Q: What does PBEsol give for a supported Mo3 cluster on low-cristobalite SiO2(101) covered with OSiMe3 at 2.4 groups/nm² and OH at 2.4 groups/nm² (unreacted with the surface) (remark: the same calculation in r2SCAN+rVV10 missed its lab check; may include a change of the surface itself; an atom lies within the surface; the two forms lie at unlike depths, so it's no preference of shape; rests on an intact structure that is metastable against reacting with the surface; the program warned about an electronic state)?
A: The energy of the heaped or upright form relative to the flat-lying form is -0.34 eV.

Task: estimate the RPBE//r2SCAN+rVV10 result for the reaction O-H* + AlMe2(OiPr) → O-AlMe(OiPr)* + CH4 (first ligand exchange) on hydroxylated monoclinic HfO2(-111) with 2.3 terminal OH, 2.3 bridging OH and 2.3 H2O per nm² (1.31 nm² cell) (remark: r2SCAN+rVV10 missed its lab check on barriers).
Answer: energy of the transition state above the separated reactants 0.29 eV and reverse activation barrier measured from the adsorbed final state 2.49 eV